Simulation summary

Task: estimate the r2SCAN result for Ir5In2B4 (Cm).
Answer: V/N 13.4 A^3/atom

Task: estimate the r2SCAN result for orthorhombic NiSi2Tb3 (Pnma).
Answer: average Bader volume of Tb 19.1 Å3, average Bader volume of Ni 18.0 Å3 and average Bader volume of Si 28.3 Å3

Task: estimate the r2SCAN result for RbKNbF6 (P-31c).
Answer: valence band edge splitting ΔE_v between spin channels 5.39 eV and spin splitting between the conduction band edges 0.42 eV

Q: What does r2SCAN give for monoclinic Gd5Ir2 (C2/c)?
A: The gadolinium 5d density of states at the Fermi energy per eV per gadolinium atom is 0.74, the gadolinium 4f density of states at the Fermi energy per eV per gadolinium atom is 0.024 and the iridium 5d density of states at the Fermi energy per eV per iridium atom is 0.21.

Q: What does r2SCAN give for tetragonal B2Hf2Ir (P4/mbm)?
A: The DOS at E_F is 0.34 per eV per atom.

Q: What does r²SCAN+U give for tetragonal CeKO4Ti (P4/nmm)?
A: The average Bader volume of K is 18.5 Å3, the average Bader volume of Ce is 17.2 Å3, the average Bader volume of Ti is 7.0 Å3 and the average Bader volume of O is 13.9 Å3.

Q: What does r2SCAN give for monoclinic MgNiSi2 (P21/m)?
A: The closest Ni–Si contact distance is 2.25 Å and the closest Mg–Ni contact distance is 2.76 Å.

Task: estimate the r2SCAN result for tetragonal Ga6PtY (P4/mmm).
Answer: yttrium 4d density of states at the Fermi energy per eV per yttrium atom 0.36, platinum 5d density of states at the Fermi energy per eV per platinum atom 0.091, gallium 4s density of states at the Fermi energy per eV per gallium atom 0.065 and gallium 4p density of states at the Fermi energy per eV per gallium atom 0.19

Task: estimate the r2SCAN result for TiNi2Zn (P4/mmm).
Answer: real part of the relative permittivity at 633 nm 4.1 and ε″(633 nm) 18

Task: estimate the r²SCAN+rVV10 result for orthorhombic CaHgK2Sb2 (Ibam).
Answer: formation energy -0.68 eV atom⁻¹

Task: estimate the r2SCAN result for tetragonal GaMg3Y4 (P4/mmm).
Answer: V/N 26.3 A^3/atom

Task: estimate the r2SCAN result for tetragonal Al4Ca2CuGe2 (I4/mmm).
Answer: Ge 4p PDOS per atom integrated over occupied states 3.6 and centre of gravity of the occupied Ge 4p states with respect to the Fermi energy -3.16 eV